Calculated properties

When the Zn_Hf^{×} defect (13-fold site) in Hf3Pt2PdZnIn2 [Cm, #8] (27-site supercell) is calculated with r2SCAN, the mean outward NN displacement Δr around the defect is 0.013 angstrom and the maximum host-atom displacement is 0.181 angstrom.
We ran rev-vdW-DF2 on ScBiSb2S6 [Cm, #8] and found that its ρ_calc is 4.939 g/cm^3, its mean NN distance is 2.580 angstrom, its a-axis lattice constant is 13.79 angstrom, its unit-cell parameter b is 3.730 angstrom, its unit cell dimension c is 9.029 angstrom and its β (conventional cell) is 93.00 °.
When the (11-20) surface of YCu2As2 [P-3m1] (8.1 Å film) is calculated with HSE06, the DOS within ~0.2 eV of EF is 0.364 states/eV per atom.
When Ga11SnP4As4Sb4 [Cm] is calculated with r²SCAN+rVV10+SOC, the calculated HOMO-LUMO gap is 0.000 eV.
When the V_Sc^{×} defect (site 2 of 3) in Sc6InAlN8 [P-42m, #111] (32-site supercell, all Δμ = 0 relative to the elemental phases) is calculated with vdW-DF-cx (remark: doubtful: it includes the strain energy of another functional's geometry), the formation enthalpy is 9.40 eV.
We ran r²SCAN+SOC on the (100) LaBiTe surface [Pnma, #62] (12.0 Å thick) and found that its electron work function is 4.37 eV.
When the P_S defect (site 3 of 4) in Pb7SnS8 [P4/mmm, #123] (substituted fraction x = 1/16) is calculated with PBEsol (remark: doubtful), the energy of substitution is 1.64 eV.
When the Sn_In defect in SrMg5In2 [Immm, #71] (substituted fraction x = 1/6) is calculated with PET-OMat-S (machine-learned potential), the energy of substitution is -0.39 eV.